Computed values

ωB97M-V/SMD//B3LYP-D4 predicts that Ge–O bond cleavage in Ge(OH)F₂-OGe(OH)₃ (a cluster model of GeO₂) by F⁻ in aqueous solution (extra explicit waters: 3, etchant: 1 M, mechanism: associative) (remark: this method missed its lab check) has a ΔE_elec of the adduct intermediate Int3 vs. separated reactants of -121.3 kJ mol⁻¹, a ΔE_elec of TS4 (Ge–O cleavage) vs. separated reactants of -115.7 kJ mol⁻¹ and an electronic energy of the post-reaction complex with respect to the separated reactants of -128.5 kJ mol⁻¹.

rev-vdW-DF2//r²SCAN+rVV10 predicts that the reaction N-H* + N-GaMe2* → (N)2GaMe* + CH4 (later ligand exchange; following N-H* + GaMe3 → N-GaMe2* + CH4; the grafted Ga is bonded to one N and one NH2 of the surface) on GaN(101̄0) surface terminated by one NH₂ per top-layer Ga and one H per top-layer N (0.99 nm² slab cell) (remark: r2SCAN+rVV10 missed its lab check on barriers; a lower path may exist; other bonds change too) has a reverse activation energy from the adsorbed products of 1.25 eV.